Y8CoZn2 (No. 12); r²SCAN; compression modulus 51 GPa
Ba3WO6 (No. 148); r²SCAN; formation energy relative to the convex hull 66 meV/atom; cohesive energy 5.99 eV/atom; ρ_calc 6.22 g/cc; E_form (SOC) -2.868 eV/atom
Li2CdUSe4 (No. 10); r2SCAN shifted to the HSE06 gap; n∞ 2.50; high-frequency dielectric constant 6.27; n at 589 nm 2.70; long-wavelength birefringence 0.180; 589 nm birefringence 0.314; direct absorption edge (α = 1 μm⁻¹) 2.45 eV
BaAsF (C2/m); r2SCAN+rVV10; Ba 5p orbital occupancy per atom 6.0; occupied Ba 5p band center relative to the Fermi level -13.99 eV; As 4s orbital occupancy per atom 1.8; occupied As 4s band center relative to the Fermi level -10.81 eV; As 4p orbital occupancy per atom 3.6; occupied As 4p band center relative to the Fermi level -3.08 eV
C3H10N10O (P-1); r2SCAN+rVV10; electron effective mass 5.30 m₀
Cr3TeI7 (No. 156); r2SCAN+U+rVV10; formation energy relative to the convex hull 14 meV/atom; ρ_calc 5.42 g/cc; E_form (SOC) -0.509 eV/atom
C15H12N2O6 (No. 2); r2SCAN+rVV10; average Bader volume per C atom 8.4 Å^3; average Bader volume per H atom 5.8 Å^3; average Bader volume per O atom 16.9 Å^3; average Bader volume per N atom 8.8 Å^3
YFe3Al9 (No. 12); r²SCAN; μ_0M_s 0.28 T; spin polarization ratio at the Fermi level -21 %
In3Ga2Sn4 (No. 15); r²SCAN; unscreened plasma frequency 4.01 eV; vF,rms 6.55 ×10⁵ m/s; bulk resistivity × electron mean free path 21.7 ×10⁻¹⁶ Ω m²; minimum plasma frequency 3.31 eV; max. plasma freq. 4.48 eV; resistivity scaling figure of merit ρλ for the best axis 18.3 ×10⁻¹⁶ Ω m²
Y5Pd2Pt (No. 140); r²SCAN; total spin magnetization with SOC 0.91 μB per formula unit
Li4Y3SbS8 (No. 166); r²SCAN; Y 4d orbital occupancy per atom 1.8; Sb 5s orbital occupancy per atom 1.9; VBM-referenced center of mass of the occupied Sb 5s partial DOS -7.71 eV; Sb 5p orbital occupancy per atom 2.2; S 3p orbital occupancy per atom 4.9; VBM-referenced center of mass of the occupied S 3p partial DOS -2.54 eV
Hf2Rh5AlB2 (P4/mbm); r²SCAN; DOS(EF) (with SOC) 0.40 per eV per atom; cohesive energy with SOC 6.37 eV/atom
Na2(SH)(SeH) (Pmc21); HSE06; calculated lowest direct bandgap 4.00 eV; calculated band gap with SOC 3.77 eV
Co2Sn3S3 (No. 148); r2SCAN shifted to the HSE06 gap; n∞ 3.90; high-frequency dielectric constant 15.2; n at 589 nm 5.10; long-wavelength birefringence 0.093; 589 nm birefringence 0.358; direct absorption edge (α = 1 μm⁻¹) 1.30 eV
Sr3In11 (No. 71); r²SCAN; CIELAB lightness L* 85; redness (a*) -2; colour coordinate b* -2; C* (CIELAB color) 2
C17H16O4S (Cc); r2SCAN+rVV10; average Bader volume per C atom 10.1 Å^3; average Bader volume per H atom 6.1 Å^3; average Bader volume per O atom 15.9 Å^3; average Bader volume per S atom 25.3 Å^3
Fe3Co3Si2 (No. 47); r²SCAN; avg. Im ε_inter for λ from 800 to 2500 nm 28
Hg2SBrCl (No. 12); r2SCAN+rVV10; EFG tensor eigenvalue Vzz for S -11.1 ×10²¹ V/m²; η of the EFG at S 0.08; S quadrupolar coupling magnitude 18.6 MHz; highest S NQR frequency 9.29 MHz; EFG tensor eigenvalue Vzz for Br 42.4 ×10²¹ V/m²; η of the EFG at Br 0.13
Fr2RbInI6 (Fm-3m); r2SCAN+rVV10 shifted to the HSE06 gap; n∞ 1.89; high-frequency dielectric constant 3.59; n at 589 nm 1.97; direct absorption edge (α = 1 μm⁻¹) 2.85 eV; calculated absorption edge offset above Eg 0.41 eV; direct absorption edge (α = 10 μm⁻¹) 3.47 eV
Mg4PdZn (No. 97); r²SCAN; Pd quadrupolar coupling magnitude 93.8 MHz; highest Pd NQR frequency 28.1 MHz; EFG tensor eigenvalue Vzz for Zn -6.52 ×10²¹ V/m²; η of the EFG at Zn 0.00; Zn quadrupolar coupling magnitude 19.2 MHz; highest Zn NQR frequency 5.77 MHz
TiV2Ni (No. 99); r²SCAN; resistivity × MFP, worst axis 14.2 ×10⁻¹⁶ Ω m²
Sr3Cu2Zn4 (No. 12); r²SCAN; Sr-4d N(EF) per eV per Sr atom 0.88; Cu-3d N(EF) per eV per Cu atom 0.075; Zn-3d N(EF) per eV per Zn atom 0.007
K2LiCdCl5 (Cmc21); r2SCAN+rVV10; K 3p orbital occupancy per atom 6.0; VBM-referenced center of mass of the occupied K 3p partial DOS -10.99 eV; Cd 4d orbital occupancy per atom 10; VBM-referenced center of mass of the occupied Cd 4d partial DOS -6.48 eV; Cl 3p orbital occupancy per atom 5.7; VBM-referenced center of mass of the occupied Cl 3p partial DOS -1.07 eV
Y3O3Se (No. 148); r²SCAN; shortest Y–O bond length 2.25 Å; shortest Y–Se bond length 2.94 Å
Rb3Pr2TbS6 (C2/m); r2SCAN+rVV10 shifted to the HSE06 gap; n∞ 2.16; high-frequency dielectric constant 4.65; n at 589 nm 2.26; long-wavelength birefringence 0.104; 589 nm birefringence 0.132; Abbe coefficient 14
FrLiCdO2 (C2/m); HSE06; calculated lowest direct bandgap 2.60 eV; calculated band gap with SOC 2.48 eV; calculated Eg^dir (with SOC) 2.58 eV
Y3Zn4Ga2 (No. 12); r²SCAN; mean atoms-in-molecules (AIM) charge on Y 1.63 e; mean atoms-in-molecules (AIM) charge on Zn -0.70 e; mean atoms-in-molecules (AIM) charge on Ga -1.04 e
C12H2AgBr2N4 (P-1); r2SCAN+rVV10; EFG tensor eigenvalue Vzz for Ag -13.5 ×10²¹ V/m²; η of the EFG at Ag 0.33
RuAuZn2 (P4/mmm); r²SCAN; EFG tensor eigenvalue Vzz for Ru 2.03 ×10²¹ V/m²; η of the EFG at Ru 0.00; Ru quadrupolar coupling magnitude 22.6 MHz; highest Ru NQR frequency 6.78 MHz; EFG tensor eigenvalue Vzz for Zn 2.20 ×10²¹ V/m²; η of the EFG at Zn 0.00
AcHBrCl (R3m); r2SCAN+rVV10; in-plane electron effective mass m*ab 0.69 m₀; electron effective mass me* along the c direction 1.3 m₀
MnFeIrSi (No. 216); r²SCAN; unscreened plasma frequency 3.42 eV; vF,rms 3.62 ×10⁵ m/s; bulk resistivity × electron mean free path 16.0 ×10⁻¹⁶ Ω m²
UB12H12 (No. 159); r²SCAN; formation energy relative to the convex hull 0.0 meV/atom; cohesive energy 4.57 eV/atom; ρ_calc 2.73 g/cc; E_form (SOC) -0.248 eV/atom